Calculated properties

- beryllium mercury selenide BeHg2Se3 (space group Cmc2_1): LDA (remark: doubtful: it includes the strain energy of another functional's geometry) formation energy from the elements -0.36 eV atom⁻¹
- Ge4S2SeTe (space group Cm): r2SCAN (remark: doubtful: it relaxed to a cell whose proportions differ from the given one's by over 8%) static k value 32.6
- KRbMg3GeP4 (space group P2): RS-DDH calculated E_gap 1.88 eV
- lithium tantalum oxide Li7TaO6 (space group R3), +2.4% biaxial strain in the (0001) plane: r²SCAN+rVV10+SOC energy relative to the unstrained structure 5.915 meV per atom, mean in-plane stress σ_∥ (positive = tensile) 4.186 GPa